- SnGeSi3 in #160: r2SCAN meta-GGA density of states within about 0.4 eV of the Fermi level 0.042 states/eV per atom
- VW2N3 in #38, neutral W vacancy (site 1 of 2), relative to the pure elements, supercell of 30 atoms: DFT (PBE) formation energy -2.30 eV
- WMoO6 in Amm2: DFT-LDA (remark: doubtful: the gap is so narrow that the bands may be crossed or inverted) calculated smallest direct gap 0.864 eV
- RuCoSi2, (001)-cut slab, around 9 angstroms thick, outermost ruthenium swapped out for iridium: DFT (PBEsol) mean distance to the nearest neighbour 2.333 Å, height between the outermost atoms 7.479 Å, distance from a replaced site to the nearest atom of the rest of the film 2.361 Å